We ran optB88-vdW//rev-vdW-DF2 on the reaction Hf(NH2)(Cp)* → HfCp(NH)* + H* on Hf/N-terminated HfN(100) (remark: this method puts whole depositions too far uphill) and found that its surface reaction energy ΔE, each adsorbate in its own cell is -0.35 eV.
We ran optB88-vdW//rev-vdW-DF2 on the reaction NH* → H* + N* on Al/Cu-terminated η2-CuAl(001) (axes b < c < a) (remark: not checked against measurements) and found that its surface reaction energy ΔE, each adsorbate in its own cell is 0.48 eV.
When Rh(CH2CHCH2)3* + H* -> Rh(CH2CHCH2)2* + CH3CHCH2* on Rh (100) is calculated with r²SCAN+rVV10//rev-vdW-DF2 (remark: this method puts whole depositions too far uphill; a bond is so stretched that an adsorbate may be little more than its pieces), the surface reaction energy ΔE, each adsorbate in its own cell is -0.33 eV.
When IrH(PF3)4(ads) → Ir(PF3)4(ads) + H(ads) on Ir(111) at a P precoverage of 5.0 nm⁻² (slab cell with a surface area of 1.61 nm²) is calculated with r²SCAN+rVV10//rev-vdW-DF2 (remark: this method puts whole depositions too far uphill), the surface reaction energy ΔE, each adsorbate in its own cell is -0.72 eV.